DFT results

We ran r²SCAN on the (1 0 0) face of gallium phosphide (GaP) (Cm) and found that its surface energy is 0.6 J/m2. As measured, GaP (F-43m) has a surface energy of 2.6 J/m² (single crystal, (100) face, indentation bend fracture).
We ran r²SCAN on Li$_{3}$Al(2 2 1) surface (Pm$\bar{3}$m) and found that its surface energy is 0.5 J/m2.
When Bi$_{2}$Cu$_{3}$PdO$_{7}$(3 2 0) surface (P2/m) is calculated with r²SCAN, the surface energy is 0.7 J/m2.
When CaAl$_{3}$(20$\bar{2}$3) surface (P6$_{3}$/mmc) is calculated with r²SCAN, the surface energy is 0.9 J/m2.
When chalcopyrite cadmium tin phosphide(2 1 3) surface is calculated with r²SCAN (remark: may be polar), the surface energy is 0.8 J/m2.
When the (10-10) surface of LiBeSb (P63mc) is calculated with r2SCAN+rVV10, the surface energy is 0.9 J/m2.
When BeCdAs$_{4}$(1 0 2) surface (Pc) is calculated with r2SCAN+rVV10 (remark: may be polar), the surface energy is 0.7 J/m2.
We ran r²SCAN on the (10-11) surface of Rh6Sn5Bi (P31m) and found that its surface energy is 1.3 J/m2.
We ran r2SCAN+rVV10 on the (100) surface of MgCd3Te4 (Amm2) and found that its surface energy is 0.4 J/m2.
When the (1 1 0) face of lithium molybdate (Li$_{2}$MoO$_{4}$) (Fd$\bar{3}$m) is calculated with GGA-PBEsol, the surface energy is 0.5 J/m2.
When the (010) surface of Ga2GeTe (Pmc21) is calculated with r2SCAN+rVV10, the surface energy is 0.4 J/m2.
We ran r2SCAN+rVV10 on the (110) surface of Sr3NbO5 (P4/mmm) and found that its surface energy is 0.9 J/m2.
We ran r²SCAN on SrInGaAs$_{2}$(21$\bar{3}$0) surface (P6$_{3}$mc) and found that its surface energy is 0.7 J/m2.
When Li$_{2}$Zn$_{2}$Mo$_{2}$O$_{9}$(0001) surface (P$\bar{3}$c1) is calculated with r²SCAN (remark: perhaps lowered by a distortion), the surface energy is 0.6 J/m2.
We ran r²SCAN on the (11-4) surface of SiTe2O8 (P-1) and found that its surface energy is 1.4 J/m2.
We ran r²SCAN on the (001) surface of HfZrRh2Sb2 (P-4m2) (remark: may be polar) and found that its surface energy is 1.8 J/m2.